Calculated properties

We ran transition-state theory on optB88-vdW//r²SCAN+rVV10 on Mo(C6H6)2 adsorbed on a full inhibitor layer of acetylacetone (enol) (bound by Hacac + OH* → C5H7O2* + H2O; 3.6 per nm²) on amorphous Al2O3 surface bearing 7.2 OH groups per nm² (surface cell area 1.11 nm²) (remark: not checked against measurements; a structure isn't fully relaxed; one patch of a glass that a learned potential made; the slab has a lower form; with estimated vibrations) and found that its Arrhenius activation energy of molecular desorption (250 °C) is 0.70 eV, its log10 of the rate constant of molecular desorption in s⁻¹ (150 °C) is 8.1, its log10 of the rate constant of molecular desorption in s⁻¹ (250 °C) is 9.7 and its log10 of the rate constant of molecular desorption in s⁻¹ (350 °C) is 10.7.
When a tetragonal PbTiO3(001) thin film (space group P4mm) with platinum (001) top and bottom electrodes shorted together (17 cation planes thick, ending in TiO2, fcc Pt strained to fit the film, abrupt single-domain model, with Hf in place of all the outermost cations at its top interface, polarized toward the top interface) is calculated with LDA on r²SCAN+rVV10 geometries (remark: not checked against measurements), the out-of-plane electric field in the film (negative if it opposes the polarization) is 1.6 MV/cm.
We ran r²SCAN molecular dynamics on one impact of a neutral 15 eV Ar atom on bare W(110) (incident along the normal, aimed at a point 0.1 Å from the highest W atom, on a line that passes 0.10 Å from W at the top and 1.48 Å from W 2.1 Å below the top, slab at 0 K, depths below the host's highest atom, negative above it) (remark: one trajectory, not a mean) and found that its distance from the projectile to its nearest atom (at 51 fs) is 2.55 Å, its distance from the projectile to its nearest atom (at 61.7 fs) is 3.44 Å and its distance from the projectile to its nearest atom (at 72.2 fs) is 4.26 Å.
We ran ωB97M-V//ωB97X-D3(BJ) on the gas-phase ion-pair formation e⁻ + HNMe2 → CH2NHMe⁺ + H⁻ + e⁻ (parent molecule: dimethylamine) (remark: not checked against measurements) and found that its thermochemical threshold energy at 0 K is 8.92 eV.
We ran B2GP-PLYP-D3(BJ)//ωB97X-D3(BJ) on the gas-phase dissociative ionization e⁻ + As(NMe2) → As + NMe2⁺ + 2 e⁻ (remark: not checked against measurements; a ground state's spin is unsure; the ion is taken intact, though it has a lower isomer) and found that its thermochemical threshold energy at 0 K is 11.03 eV.
When the gas-phase dissociative electron attachment e⁻ + TiCl4(NCMe) → TiCl3(NCMe)⁻ + Cl (NCMe: acetonitrile) is calculated with ωB97M-V//ωB97X-D3(BJ) (remark: not checked against measurements), the thermochemical threshold energy at 0 K is 1.33 eV.
We ran PBEsol on HSE06 geometries on C_N–C_Si in β-Si3N4 (charge +2, spin 1/2, on the N site with 3 Si at a mean 1.73 Å, about Cs symmetry, nucleus: C with 1 N at 1.44 Å, 1 C at 1.47 Å and 1 Si at 1.95 Å, part of the defect and with the most spin) and found that its isotropic ¹³C hyperfine coupling a is 82.4 MHz, its axial ¹³C hyperfine coupling b (A∥ = a + 2b) is 72.4 MHz and its net spin on the atom (in its Voronoi cell) is 0.700 electrons.
We ran DD-PBE0 on a-In-Ga-Zn-O (In:Ga:Zn = 2:1:3) containing an H_i defect (remark: a learned potential made the glass; not checked against measurements) and found that its standard deviation over sites of the transition level (+1/-1, counting only the hydride at -1) is 0.18 eV.
When an O atom (bonded to 1 In, 1 Ga and 2 Zn; 2.94 Å from the defect) at an O vacancy holding one H (charge +1; as H on metal; the missing O was bonded to 3 In and 1 Zn; nearest metals Zn at 1.9 Å, In at 2.1 Å, In at 2.5 Å, In at 2.6 Å and Zn at 3.5 Å) in a-InGaZnO (In:Ga:Zn = 2:1:1) is calculated with LAK on r²SCAN geometries (remark: such values missed their lab check; a learned potential made the glass), the quadrupole coupling C_Q of ¹⁷O is 2.52 MHz.
We ran RPBE on Al substituting for Cu at the (211) twin boundary in θ-CuAl2 (one antisite atom per 0.74 nm²) (remark: not checked against measurements) and found that its Rice-Wang change in the work of separation per antisite atom (negative if embrittling) (antisite atom at its most stable site on either fracture surface) is -0.10 eV.
We ran r²SCAN+rVV10 on Ca-substituted polar orthorhombic HfO2 with Ca on 6.25% of cation sites and 3.12% of the O sites vacant to compensate it ((001)-oriented film at +2% biaxial strain, single Hf30Ca2O62 special quasirandom structure) (remark: not checked against measurements) and found that its mean static permittivity (at fixed strain) is 22.9, its static permittivity normal to the film (at fixed strain) is 24.0, its mean optical permittivity is 4.59, its static permittivity along the long axis a (at fixed strain) is 20.1, its static permittivity along b (at fixed strain) is 24.7 and its static permittivity along the polar axis c (at fixed strain) is 24.0.
When cleavage along the (210) plane of Cu (space group Fm-3m, no. 225) (cleaved between atomic layers spaced 0.80 Å apart) is calculated with r²SCAN+rVV10 on r²SCAN geometries (remark: not checked against measurements), the relaxed work of separation (both faces together, in the 1×1 cell) is 4.41 J/m², the rigid work of separation (both faces together, unrelaxed) is 4.55 J/m² and the peak traction (in rigid separation, estimated at r2SCAN's peak opening) is 24.6 GPa.
When Al_Y–Zr_Y in cubic Y2O3 (space group Ia-3, no. 206) (charge -1, C1 symmetry, local vibrational mode: the only one found about its light atoms, mainly a stretch of O-Al) is calculated with RPBE at r²SCAN's lattice (remark: its lab check passed, but had no case like this; the structure may be metastable in r2SCAN), the harmonic wavenumber is 642 cm-1.
When Si_Ga–V_N in GaN (net magnetization 0 μB (q = +2), 1 μB (q = +1)) is calculated with r²SCAN + one-dimensional multiphonon theory with HSE06 coupling (remark: the pair isn't bound at some charges; from an extrapolated curve; such values missed their lab check badly, and real capture can be far faster), the direct multiphonon capture cross-section at 300 K (electron capture at charge +2) is 4.8e-14 cm².
We ran HSE06 on r²SCAN+rVV10 geometries on a Pca2_1 ZrO2 (100) slab in vacuum (6 cation layers) (clean slab at +1.5% equibiaxial strain, polar axis along [001]) (remark: not checked against measurements; it may have no barrier to the lower form; only metastable) and found that its surface energy (mean of both faces, relative to the equally strained crystal) is 1.37 J/m2, its energy relative to the bulk monoclinic (P21/c) phase without strain is 463.4 meV per cation and its magnitude of the difference between its faces' vacuum levels is 0.00 eV.
We ran r²SCAN on an extra Li atom in amorphous InGaZnO4 (charge +1, mean over cells) (remark: a learned potential made the glass) and found that its Bader charge of Li (at the transition state of migration) is 0.89 e, its net spin moment (at the transition state of migration) is 0 μB, its distance from Li to its nearest atom (at the transition state of migration) is 1.82 Å and its strain energy of the glass (at the transition state of migration) is 1.84 eV.
When gaseous NbF5 (name: niobium pentafluoride) is calculated with binary-encounter-Bethe (BEB) theory on Hartree-Fock orbitals with an ωB97M-V threshold (remark: not checked against measurements; Hartree-Fock's electronic state may differ from DFT's), the electron-impact ionization rate coefficient (Maxwellian electrons, kT = 2 eV) is 1e-17 m³/s, the electron-impact ionization rate coefficient (Maxwellian electrons, kT = 3 eV) is 2.1e-16 m³/s, the electron-impact ionization rate coefficient (Maxwellian electrons, kT = 5 eV) is 2.9e-15 m³/s and the electron-impact ionization rate coefficient (Maxwellian electrons, kT = 10 eV) is 2.7e-14 m³/s.
We ran ωB97M-V//ωB97X-D3(BJ) on gaseous NbO2F (name: fluorodioxoniobium) and found that its change in the cation's energy on relaxing from the neutral's geometry is -0.38 eV and its change in the anion's energy on relaxing from the neutral's geometry is -0.14 eV.
We ran r²SCAN on the Cu_i defect in AlAs (q = +1) and found that its distance from Cu to As (the 4 nearest As) is 2.49 Å, its stretching force constant between Cu and As (the 4 nearest As) is 2.4 eV/Å², its distance from Cu to Al (the 6 nearest Al) is 2.89 Å and its stretching force constant between Cu and Al (the 6 nearest Al) is 0.6 eV/Å².
We ran r²SCAN on the recoil ejection of F from the surface of F-modified (100) Si (2×1 reconstruction, starting termination of one Cl per dimer atom, 1.7 F-for-Cl substitutions per nm²) (F coordinated to 1 Si of the surface, topmost atom 0.44 Å higher, F kicked straight out along the normal, lateral cell area 1.18 nm², 0 K) and found that its length of its F-Si bond to the surface (before the kick) is 1.61 Å and its Bader charge of the kicked F (before the kick) is -0.85 e.
When an O atom (bonded to 4 Zn at 1.93 to 2.04 Å) in amorphous In-Zn mixed oxide with a molar In-to-Zn ratio of 1:1 (undefected host, quenched structure no. 3) is calculated with r²SCAN with semicore states (remark: such values missed their lab check; a learned potential made the glass), the quadrupole coupling C_Q of ¹⁷O is 2.41 MHz.
When Zr on Si's site next to interstitial O in α-quartz SiO2 (space group P3221) (charge +2, spin 1, about C1 symmetry, nucleus: O with 1 O at 1.22 Å, part of the defect and with the most spin) is calculated with DD-PBE0 on HSE06 geometries, the isotropic ¹⁷O hyperfine coupling a is -57.0 MHz, the axial ¹⁷O hyperfine coupling b (A∥ = a + 2b) is 58.6 MHz, the quadrupole coupling eQVzz/h of ¹⁷O is -7.58 MHz and the net spin on the atom (in its Voronoi cell) is 1.215 electrons.
We ran LAK on r²SCAN geometries on an O atom (bonded to 1 In, 1 Ga and 2 Zn at 1.88 to 2.17 Å) in low-density a-InGaZnO4 model with ρ = 5.53 g·cm⁻³ (undefected host, quenched structure no. 6) (remark: such values missed their lab check; a learned potential made the glass) and found that its quadrupole coupling C_Q of ¹⁷O is 1.29 MHz.
We ran HSE06 on r²SCAN+rVV10 geometries on Hf-substituted wurtzite Al0.75Sc0.25N (cation-site fraction 12.5%) with compensating cation vacancies (cation-site fraction 4.17%) (fully relaxed, one Al28Sc12Hf6N48 SQS, uniform switching through the layered hexagonal (P6_3/mmc) structure) and found that its calculated band gap (at the transition state) is 3.11 eV.